Simulation summary

1. Pb solute atom at the [001] symmetric tilt Σ5 (210) grain boundary in face-centred cubic Cu, 1 solute atom per 0.86 nm²: GGA-PBEsol (remark: only its sign in r2SCAN was checked against measurements) free-surface minus interface segregation energy per solute atom (Rice-Wang, negative = embrittling), with the most stable site on either fracture surface -1.42 eV
2. Hg segregated at the Σ9 (221)[1-10] symmetric tilt grain boundary in fcc Al, 1 solute atom per 0.96 nm²: RPBE (remark: only its sign in r2SCAN was checked against measurements) free-surface minus interface segregation energy per solute atom (Rice-Wang, negative = embrittling), with the most stable site on either fracture surface -0.74 eV
3. bcc Mo Σ3 (112)[1-10] symmetric tilt grain boundary containing Nb solute, 1 solute atom per 0.73 nm²: r²SCAN (remark: only its sign was checked against measurements) free-surface minus interface segregation energy per solute atom (Rice-Wang, negative = embrittling), with the most stable site on either fracture surface -0.15 eV, change in work of separation per unit area (solute at its most stable site on either fracture surface) -0.03 J/m2
4. P at the (21-31) twin boundary in hcp Ru, 1 solute atom per 0.93 nm²: GGA-PBEsol (remark: only its sign in r2SCAN was checked against measurements) free-surface minus interface segregation energy per solute atom (Rice-Wang, negative = embrittling), with the most stable site on either fracture surface -1.24 eV
5. H at the Σ3 (112)[1-10] symmetric tilt grain boundary in fcc Ir, one solute atom per 0.72 nm²: RPBE (remark: only its sign in r2SCAN was checked against measurements) free-surface minus interface segregation energy per solute atom (Rice-Wang, negative = embrittling), with the most stable site on either fracture surface -1.12 eV
6. manganese atom replacing aluminum at the Σ3 [1-10](111) symmetric tilt grain boundary in IrAl of CsCl type, 1 solute atom per 0.62 nm²: GGA-PBEsol (remark: not checked against measurements; the fracture surfaces are metastable) solute-induced change in the work of separation per solute atom in the Rice-Wang model, solute staying where cleavage leaves it (negative = embrittling) 0.46 eV
7. B substitution for Si at the (114)[1-10] symmetric tilt GB in C11b-type WSi2, 1 solute atom per 0.82 nm²: RPBE (remark: not checked against measurements) free-surface minus interface segregation energy per solute atom (Rice-Wang, negative = embrittling), with the most stable site on either fracture surface 0.22 eV
8. W at the coincidence interface of Mo(110) with N-terminated wurtzite AlN(000-1), one solute atom per 0.84 nm², matched at 6:5 surface cells, rotated by 19.5°, AlN strained by 1.4% and -0.6%: GGA-PBEsol (remark: the same calculation in r2SCAN missed its lab check; an idealized interface, with no sites tried inside the AlN) Rice-Wang strengthening energy per solute atom (positive = strengthening, negative = embrittling), solute remaining on the Mo surface 0.01 eV
9. C solute atom at the Σ3 (112) symmetric tilt grain boundary about [1-10] in fcc Rh, 1 solute atom per 0.71 nm²: RPBE (remark: only its sign in r2SCAN was checked against measurements) free-surface minus interface segregation energy per solute atom (Rice-Wang, negative = embrittling), with the most stable site on either fracture surface -0.67 eV
10. N at the coincidence interface of Rh(111) with N-terminated WC-type TaN(0001), one solute atom per 1.00 nm², matched at 16:13 surface cells, rotated by 13.9°, TaN strained by 1.5% and 1.5%: RPBE (remark: the same calculation in r2SCAN missed its lab check; an idealized interface, with no sites tried inside the TaN; the fracture surfaces are metastable) Rice-Wang strengthening energy per solute atom (positive = strengthening, negative = embrittling), solute remaining on the Rh surface -1.79 eV
11. Pd at the Cu(111)/TiN(111) coincidence interface with Ti-terminated TiN, 0.66 nm² of interface per solute atom, surface cell ratio 4:3, relative rotation 30°, residual TiN strain -2.4% / -2.4%: GGA-PBEsol (remark: the same calculation in r2SCAN missed its lab check; an idealized interface, with no sites tried inside the TiN; the conductor would break within itself first) Rice-Wang ΔW_sep per solute, solute retained on the cleaved TiN surface (< 0 embrittling) 0.05 eV
12. In at the Mo(001)/TiN(001) coincidence interface, 0.79 nm² of interface per solute atom, surface cell ratio 8:9, relative rotation 45°, residual TiN strain -0.7% / -0.7%: r²SCAN (remark: this method missed its lab check; an idealized interface, with no sites tried inside the TiN) Rice-Wang strengthening energy per solute atom (positive = strengthening, negative = embrittling), solute remaining on the Mo surface -1.35 eV, W_sep(segregated) − W_sep(clean), solute on the Mo free surface -0.27 J/m2
13. B on the Si sublattice at the Σ3 (112)[1-10] symmetric tilt GB of CaF2-type CoSi2, 1 solute atom per 1.04 nm²: RPBE (remark: not checked against measurements; the fracture surfaces are metastable) solute-induced change in the work of separation per solute atom in the Rice-Wang model, solute staying where cleavage leaves it (negative = embrittling) -0.09 eV
14. substitutional Ag on the Al site at the Σ5 (210)[001] symmetric tilt grain boundary in L1₂-ordered Al3Sc, 1 solute atom per 1.12 nm²: r²SCAN (remark: not checked against measurements) free-surface minus interface segregation energy per solute atom (Rice-Wang, negative = embrittling), with the most stable site on either fracture surface 0.39 eV, change in work of separation per unit area (solute at its most stable site on either fracture surface) 0.06 J/m2, segregation energy at the free surface for the solute in its preferred site on either fracture surface, zero at a substitutional site in bulk Al3Sc (negative = segregates) -0.20 eV
15. interstitial N at the Σ3 (111)[1-10] symmetric tilt grain boundary in fluorite NiSi2, 1 solute atom per 0.88 nm²: GGA-PBEsol (remark: not checked against measurements) solute-induced change in the work of separation per solute atom in the Rice-Wang model, solute staying where cleavage leaves it (negative = embrittling) 0.09 eV
16. W substituting for Al at the Σ5 (310)[001] symmetric tilt grain boundary in RuAl with the CsCl structure, 1 solute atom per 0.84 nm²: r²SCAN (remark: not checked against measurements) free-surface minus interface segregation energy per solute atom (Rice-Wang, negative = embrittling), with the most stable site on either fracture surface -0.23 eV, change in work of separation per unit area (solute at its most stable site on either fracture surface) -0.04 J/m2, segregation energy at the free surface for the solute in its preferred site on either fracture surface, zero at a substitutional site in bulk RuAl (negative = segregates) 0.24 eV